## BaGa2O4 (Cc, #9), Sn_Ga (site 1 of 2), 1 in 8
DFT-HSE06 results
ΔE_sub: 2.24 eV

## CaSi2O5 (P-1), Ga substituting for Si (site 5 of 5), 1 in 8
DFT-r2SCAN results
ΔE_sub: 5.14 eV

## L12 PtNi3 (Pm-3m), Ir substituting for Pt, 1 in 8
SevenNet-l3i5 (machine-learned potential) results
ΔE_sub: 0.48 eV

## beta-Ge3N4 (P63/m), Ni substituting for Ge, 1 in 18
vdW-DF-cx results
remark: doubtful: it includes the strain energy of another functional's geometry
ΔE_sub: 3.48 eV